Simulation summary

DFT-PBEsol predicts that the (010) face of TiPdSi2 in Pmn21 (11.4 Å thick) has a mean density of states in a window of roughly ±0.2 eV centred on E_F of 0.579 states/eV per atom. DFT (LDA) gives the (10-10) surface of MgAg in R-3m (4.3 Å film) an electron work function of 3.97 eV. PET-OMAD-S (machine-learned potential) gives YAl3N4 in Pmmm a frequency of the highest optical mode at Γ in the computed cell of 776.5 cm^-1. DFT (LDA) gives CoNi2 in P-3m1 a formation enthalpy of 0.00 eV/atom. HSE06@PBE predicts that the (11-20) face of CuPt-ordered InGaP2 (8.1 Å thick) has a calculated bandgap of 2.04 eV. Measurements on bulk Ga0.5In0.5P (CuPt-ordered, R3m) find a band gap of 1.85 eV (298 K, ordered alloy, smallest gap observed). DFT-PBEsol gives In4GaAs5 in R3m a mean atomic volume of 27.1 Å^3/atom. RPBE gives the (11-20) face of AlB2P3 in P3m1 (5.1 Å thick) an electron work function of 5.10 eV. r2SCAN+rVV10 gives LiCo2GaO4 in C2/m a mean atomic volume of 9.6 Å^3/atom. PET-OMat-S (machine-learned potential) gives neutral P on the Si site (4-fold site) in Hf3Si3P8 in C2 (pure-element reservoirs, 28-atom supercell) an E_f of 0.42 eV. DFT-r2SCAN gives a neutral Se monovacancy (site 1 of 3) in β-gallium(III) selenide in Cc (30-atom simulation cell) an average outward displacement of the defect's nearest neighbors of -0.151 angstrom and a maximum host-atom displacement Δr_max of 0.738 angstrom. DFT (LDA) predicts that a (001) surface slab of Mo (molybdenum) (around 11 angstroms thick, outermost molybdenum swapped out for tungsten) has an electron work function of 4.46 eV. DFT-PBEsol gives substitutional Al on the Si site (site 8 of 8) in 24R-silicon carbide in R3m (doped with 4.17% aluminum) a cell parameter a of 3.085 angstrom, a unit cell dimension c of 60.59 angstrom, an average of the 4 shortest interatomic distances from the doping site of 1.983 angstrom and a volumetric strain based on volume per atom of 0.679 %.